Calculated properties

Crystal & Symmetry & System & Functional & Mean Ba-site bond distance (CN = 8) [angstrom] \\
\hline
ordered Sr$_{0.5}$Ba$_{0.5}$O$_{2}$ & C2, No. 5 & in the unit cell of SrCaO$_{4}$ & r2SCAN meta-GGA & 2.633 \\